{"formula": "monoclinic bismuth sulfide", "sg": "P2_1/m", "case": "at the lattice parameters of Bi2Se3", "xc": "HSE06 hybrid DFT", "remark": "without LO-TO splitting", "top zone-centre optical mode [cm-1]": 277}
{"formula": "tetragonal MgTa3", "sg": "P4/mmm", "case": "at the lattice parameters of Ta3In", "xc": "HISS", "remark": "without LO-TO splitting", "top zone-centre optical mode [cm-1]": 298}
{"formula": "La2Rh2Ag", "sg": "P2/m", "case": "+2.4% biaxial strain in the (001) plane, other dimensions held", "xc": "DFT (PBEsol)", "remark": "doubtful: it relaxed to a cell whose proportions differ from the given one's by over 8%; without LO-TO splitting", "top zone-centre optical mode [cm-1]": 160}
{"formula": "tetragonal AuNbTa", "sg": "P4/nmm", "xc": "PET-MAD-S 1.6 (machine-learned potential)", "remark": "without LO-TO splitting", "top zone-centre optical mode [cm-1]": 198}